At the GGA-PBEsol level, zinc sulfide (space group #160) (on the lattice of ZnSe) shows a theoretical Eg of 1.48 eV. In experiments on unstrained ZnS (sphalerite, F-43m), the band gap is 3.6 eV (at Γ). According to HSE06, C4Hf3Sn (space group #6) (on the lattice of Ge3SnC4) has a theoretical Eg of 0.00 eV. According to GW (G0W0 from r2SCAN), Ge4PbSi10Sn (space group #38) (+1.5% biaxial strain in the (010) plane) has a theoretical Eg of 0.77 eV. According to r2SCAN-L, WMn2Ge (space group P4/mmm) (+2.25% biaxial strain in the (001) plane) has a theoretical Eg of 0.00 eV.